Computed values

r²SCAN run on V_O–S complex near the a-HfO2/a-SiO2 interface, 0.3 Å into the amorphous HfO2 from interface 1 (remark: one site in one model; the glass itself may hold the carrier; the same calculation in HSE06 missed its lab check) finished: ε(0/-1) − E_VBM, a-HfO2 = 4.32 eV